DFT results

H/O/TiN(111) with a full O layer on the next-layer N sites and an H:O ratio of 1:3, H sitting on O, trimethylaluminium adsorbed, 0.93 nm² supercell | rev-vdW-DF2//r2SCAN+rVV10 (remark: not checked against measurements) | molecular adsorption energy (negative if bound): -1.46 eV
amorphous SiO2 with 4.1 OH per nm², tetrakis(ethylmethylamido)hafnium adsorbed on a full inhibitor layer of acetic acid (bound by AcOH + OH* → C2H3O2* + H2O; 3.4 per nm²), 1.45 nm² cell | HSE06-D3(BJ)//r2SCAN+rVV10 (remark: not checked against measurements; one patch of a glass that a learned potential made; the slab has a lower form) | molecular adsorption energy (negative if bound): -0.97 eV
amorphous WO₃ with 4.1 × 10¹⁴ OH/cm² (model of W native oxide), trimethoxy(propyl)silane adsorbed, 1.46 nm² supercell | ωB97M-V//r2SCAN+rVV10 (remark: not checked against measurements; one patch of a glass that a learned potential made) | molecular adsorption energy (negative if bound): -1.26 eV
bare Ru(0001) slab, HfCl4 adsorbed on a full inhibitor layer of hexanethiol (bound by HexSH → C6H13S* + ½ H2; 5.7 per nm²), 1.57 nm² supercell | rev-vdW-DF2//r2SCAN+rVV10 (remark: not checked against measurements) | molecular adsorption energy (negative if bound): -0.25 eV
bare Cu(111) slab, RuO4 adsorbed on a full inhibitor layer of hexafluoroacetylacetone (enol) (bound by Hhfac → C5HO2F6* + ½ H2; 2.7 per nm²), 1.48 nm² supercell | optB88-vdW//r2SCAN+rVV10 (remark: not checked against measurements; the inhibitors move aside, over an unknown barrier) | molecular adsorption energy (negative if bound): -2.66 eV
AlN(0001) with every outermost Al atom capped, 75% by NH₂ and 25% by NH₃, MoCl5 adsorbed, 1.00 nm² supercell | optB88-vdW//r2SCAN+rVV10 (remark: not checked against measurements; includes a surface proton's move; the polar slab has an unscreened field) | molecular adsorption energy (negative if bound): -1.27 eV
bare Pt(111) slab, MoCl5 adsorbed on a full inhibitor layer of 3-hexyne (bound by hexyne → C6H9* + ½ H2; 3.0 per nm²), 1.67 nm² supercell | rev-vdW-DF2//r2SCAN+rVV10 (remark: not checked against measurements; the adsorbed precursor is ionized, so this holds only at about one per cell) | molecular adsorption energy (negative if bound): -1.38 eV
a-HfO₂ (6.7 OH/nm²), methoxo(methyl)bis(methylcyclopentadienyl)hafnium adsorbed on a full inhibitor layer of trimethoxy(propyl)silane (bound by Si(nPr)(OMe)3 + H* → SiC5H13O2* + CH4O; 2.5 per nm²), 1.19 nm² supercell | ωB97M-V//r2SCAN+rVV10 (remark: not checked against measurements; one patch of a glass that a learned potential made) | molecular adsorption energy (negative if bound): -0.98 eV
amorphous MoO₃ slab with a surface OH density of 4.1 per nm², modeling the native oxide on molybdenum, (ethylcyclopentadienyl)(pyrrolyl)ruthenium adsorbed, 1.46 nm² supercell | optB88-vdW//r2SCAN+rVV10 (remark: not checked against measurements; one patch of a glass that a learned potential made) | molecular adsorption energy (negative if bound): -1.54 eV
Cu₂O(100) with 5.6 bridging OH/nm² (model of native copper oxide), bis(ethylcyclopentadienyl)ruthenium adsorbed on a full inhibitor layer of aniline (bound by aniline + OH* → C6H6N* + H2O; 4.2 per nm²), less one molecule per cell,, 1.43 nm² supercell | HSE06-D3(BJ)//r2SCAN+rVV10 (remark: not checked against measurements) | molecular adsorption energy (negative if bound): -0.85 eV
bare W(110) slab, H2O adsorbed on a full inhibitor layer of methoxytrimethylsilane (bound by SiMe3(OMe) → SiC4H11O* + ½ H2; 2.7 per nm²), 1.48 nm² supercell | rev-vdW-DF2//r2SCAN+rVV10 (remark: r2SCAN+rVV10 missed its lab check on layers' densities and losses; some of the layer's molecules broke further as it was packed) | molecular adsorption energy (negative if bound): -0.35 eV
amorphous Ta2O5 with 4.7 OH per nm², tetrakis(dimethylamido)hafnium adsorbed on a full inhibitor layer of bis(dimethylamino)dimethylsilane (bound by SiMe2(NMe2)2 + H* → SiC4H12N* + C2H7N; 3.1 per nm²), less one molecule per cell,, 1.27 nm² cell | rev-vdW-DF2//r2SCAN+rVV10 (remark: not checked against measurements; one patch of a glass that a learned potential made; the slab has a lower form) | molecular adsorption energy (negative if bound): -0.64 eV
bare Mo(110), tricarbonyl(1,3-cyclohexadiene)ruthenium adsorbed, 1.12 nm² cell | rev-vdW-DF2//r2SCAN+rVV10 (remark: this method missed its lab check on desorption) | molecular adsorption energy (negative if bound): -5.09 eV
amorphous Si₃N₄ with 4.3×10¹⁴ cm⁻² NH₂ and 4.3×10¹⁴ cm⁻² NH, (dimethylamino)dimethyl(octyl)silane adsorbed, 2.33 nm² supercell | r2SCAN+rVV10 (remark: not checked against measurements; one patch of a glass that a learned potential made; the slab has a lower form) | molecular adsorption energy (negative if bound): -1.10 eV
a-Al₂O₃ (7.2 OH/nm²), Ge2H6 adsorbed, 1.11 nm² supercell | r2SCAN+rVV10 (remark: not checked against measurements; includes a surface proton's move; one patch of a glass that a learned potential made; the slab has a lower form) | molecular adsorption energy (negative if bound): -0.64 eV
bare Co(0001) slab, bis(ethylcyclopentadienyl)ruthenium adsorbed on a full inhibitor layer of (dimethylamino)trimethylsilane (bound by SiMe3(NMe2) → SiC5H14N* + ½ H2; 2.0 per nm²), less one molecule per cell,, 1.47 nm² supercell | rev-vdW-DF2//r2SCAN+rVV10 (remark: not checked against measurements) | molecular adsorption energy (negative if bound): -1.13 eV
a-TiO₂ (4.1 OH/nm²), H2 adsorbed on a full inhibitor layer of butylphosphonic acid (bound by BuPO3H2 + OH* → PC4H10O3* + H2O; 3.4 per nm²), 1.46 nm² supercell | ωB97M-V//r2SCAN+rVV10 (remark: r2SCAN+rVV10 missed its lab check on layers' densities and losses; one patch of a glass that a learned potential made) | molecular adsorption energy (negative if bound): -0.11 eV
hydrogen-terminated silicon (110) surface with one H atom on each topmost Si, SiH3Cl adsorbed, 1.25 nm² supercell | ωB97M-V//r2SCAN+rVV10 (remark: not checked against measurements) | molecular adsorption energy (negative if bound): -0.27 eV